Calculations on a substitutional Sb impurity at the Ge site (SbGe) in Zr5SnGe2 (Fmmm) (1-in-8 replacement) with r2SCAN+SOC yield a DOS within ~0.4 eV of E_F of 0.879 states/eV per atom.
With WC, we obtain for a neutral Ga self-interstitial (Ga_i) in Sr5InGa5 (P-6m2) (supercell of 33 atoms) a DOS within ~0.4 eV of E_F of 0.471 states/eV per atom.
Calculations on a substitutional Si impurity at the Al site (SiAl) in Pt3Al (Pm-3m) (1-in-8 replacement) with r2SCAN+SOC yield a DOS within ~0.4 eV of E_F of 0.527 states/eV per atom.
With r2SCAN+SOC, we obtain for a neutral Pt vacancy defect (VPt) (site 4 of 5) in NbMoPt14 (P4/mmm) (supercell of 32 atoms) a DOS within ~0.4 eV of E_F of 0.843 states/eV per atom.
Calculations on a substitutional Bi impurity at the Zn site (BiZn) in Ti2ZnN (P6_3/mmc) (1-in-8 replacement) with LDA yield a DOS within ~0.4 eV of E_F of 0.497 states/eV per atom.
With optB88-vdW, we obtain for a substitutional Br impurity at the Te site (BrTe) in Pt2Bi3Te (P-3) (1-in-6 replacement) a DOS within ~0.4 eV of E_F of 0.465 states/eV per atom.
Calculations on a substitutional Mn impurity at the Nb site (MnNb) in NbRh (P4/mmm) (1-in-16 replacement) with HSE06 yield a DOS within ~0.4 eV of E_F of 0.550 states/eV per atom.
Calculations on WPt2 (Immm) with r2SCAN yield a DOS within ~0.4 eV of E_F of 0.501 states/eV per atom.